{"compound": "Ag3HF2", "space_group": "P-3m1", "system": "keeping the Na3HF2 lattice", "method": "HSE06 hybrid DFT", "remark": "doubtful", "calculated band-gap energy [eV]": 0.26}
{"compound": "MnFe2Al", "space_group": "Fm-3m", "method": "MS-B86bl", "remark": "not the ground state; doubtful: the gap is so narrow that the bands may be crossed or inverted", "calculated band-gap energy [eV]": 0.12}
{"compound": "Ca2Ga2Se5", "space_group": "P-3m1", "system": "keeping the Ca2Al2Se5 lattice", "method": "DFT-LDA", "calculated band-gap energy [eV]": 0.00}
{"compound": "ordered In0.4Ga0.4Al0.2P", "space_group": "R3m", "method": "AM05", "calculated band-gap energy [eV]": 0.93}
{"compound": "Pt3Ru3GeSi2", "space_group": "P-62m", "method": "HSE06 hybrid DFT", "calculated band-gap energy [eV]": 0.00}
{"compound": "LaCuP2", "space_group": "I-4m2", "method": "HSE06 hybrid DFT", "calculated band-gap energy [eV]": 0.00}
{"compound": "SiGe3", "space_group": "I-42d", "method": "rMS-RPBEl", "calculated band-gap energy [eV]": 0.76}
{"compound": "ordered Na3AlAs1.5P0.5", "space_group": "Cm", "method": "HSEsol", "calculated band-gap energy [eV]": 1.72}